Computed values

formula & case & theory & remark & minimum principal value of the onsite force-constant tensor Φ_ii of the arsenic atom [eV/Å²] & on-site force constant of As along the intermediate principal axis [eV/Å²] & on-site spring constant k_max of arsenic in the direction of greatest stiffness [eV/Å²] \\
\hline
indium mononitride & substitutional As on the N site, charge-neutral & PBEsol & the host's gap nearly or wholly closes in this functional & 13.8 & 13.8 & 13.9 \\
aluminium nitride & As interstitial, electrically neutral, paramagnetic with 1 unpaired e⁻ & r2SCAN & - & 5.5 & 26.0 & 37.5 \\